According to r2SCAN+rVV10, Tl₂GeI₄ (P2₁2₁2) has a net spin moment of 0.00 Bohr magnetons per atom.
According to r2SCAN+D3, wurtzite NH₄F has a net spin moment of 0.00 Bohr magnetons per atom.
At the r2SCAN meta-GGA level, Zn2Si2O3(PO4)2 (P1) shows a net spin moment of 0.00 Bohr magnetons per atom.
According to r2SCAN+rVV10, CuGe₂O₃(PO₄) (R3) has a net spin moment of 0.00 Bohr magnetons per atom.
At the r2SCAN meta-GGA level, LiNi₂Al (Fm3̄m) shows a net spin moment of 0.08 Bohr magnetons per atom.
According to r2SCAN+rVV10, CsZrBrCl₆ (C2/m) has a net spin moment of 0.00 Bohr magnetons per atom.
At the r2SCAN+rVV10 level, ordered K₀.₅Na₀.₅BeF₃ (C2/c) shows a net spin moment of 0.00 Bohr magnetons per atom.
At the r2SCAN meta-GGA level, ZrV₂H₃ (C2) shows a net spin moment of 0.00 Bohr magnetons per atom.
At the r2SCAN meta-GGA level, Zn₂AlTaN₄ (I4̄) shows a net spin moment of 0.00 Bohr magnetons per atom.
According to r2SCAN meta-GGA, ZrIrSn (Pnma) has a net spin moment of 0.00 Bohr magnetons per atom.
At the r2SCAN+D3 level, SrPtCl₆ (R3̄m) shows a net spin moment of 0.00 Bohr magnetons per atom.
According to r2SCAN+rVV10, Si2SBr2 (C2/m) has a net spin moment of 0.00 Bohr magnetons per atom.
At the r2SCAN meta-GGA level, Ca(SCN)₂ (Immm) shows a net spin moment of 0.00 Bohr magnetons per atom.
At the r2SCAN meta-GGA level, LiVB₄ (P6/mmm) shows a net spin moment of 0.00 Bohr magnetons per atom.
According to r2SCAN+rVV10, KInBr₄ (Pnna) has a net spin moment of 0.00 Bohr magnetons per atom.
At the GGA-PBE level, BaPtIn₂ (Cmcm) shows a net spin moment of 0.00 Bohr magnetons per atom.